First-principles data

Calculations on InAlAsBi (Pm) with PBE+D3 (remark: doubtful: it includes the strain energy of another functional's geometry) yield a formation energy of -0.11 eV/atom.
With PET-OMat-S (machine-learned potential), we obtain for RuCo3Si8 (Pmmm) a formation energy of -0.39 eV/atom.
With PBEsol+D3(BJ), we obtain for ordered Hg0.5Zn0.5S (Cm) a formation energy of -0.57 eV/atom.
Calculations on Sb4NCl (P3m1) with SevenNet-0 (machine-learned potential) (remark: doubtful: it includes the strain energy of another functional's geometry) yield a formation energy of 0.17 eV/atom.
Calculations on In2GaAlN4 (P-4m2) with SevenNet-l3i5 (machine-learned potential) yield a formation energy of -0.40 eV/atom.
Calculations on ordered In0.125Ga0.75Sc0.125N (P-42m) with PET-MAD-S 1.6 (machine-learned potential) yield a formation energy of -0.71 eV/atom.
Calculations on SrMgSe2 (R-3m) with PET-OMat-S+D3(BJ) (machine-learned potential) yield a formation energy of -1.66 eV/atom.
With PET-OMAD-S (machine-learned potential), we obtain for Li4RbCsI6 (C2/m) a formation energy of -1.43 eV/atom.
Calculations on TaSiCSn (P3m1) with r2SCAN (remark: doubtful: it includes the strain energy of another functional's geometry) yield a formation energy of 0.62 eV/atom.
Calculations on Ba2ZrTiO6 (P4mm) with MACE-MPA-0 (machine-learned potential) yield a formation energy of -3.28 eV/atom.
With SCAN, we obtain for Co3ScC (Pm-3m) (remark: doubtful: it includes the strain energy of another functional's geometry) a formation energy of -0.19 eV/atom.
Calculations on fluorite cadmium fluoride (Fm-3m) with SevenNet-0 (machine-learned potential) yield a formation energy of -2.16 eV/atom. When CdF2 (Fm-3m) is measured, the formation enthalpy is -690 kJ/mol (298 K).
With PBEsol, we obtain for ordered NiS0.5Te0.5 (Cm) a formation energy of -0.30 eV/atom.
Calculations on Ir3Pt2CoFe2 (Pmm2) with PET-OMat-S (machine-learned potential) yield a formation energy of -0.06 eV/atom.
With PBEsol, we obtain for B2NSb (P-3m1) (remark: doubtful: it includes the strain energy of another functional's geometry) a formation energy of 0.39 eV/atom.
Calculations on NbHfN2 (P-6m2) with PBE yield a formation energy of -1.36 eV/atom.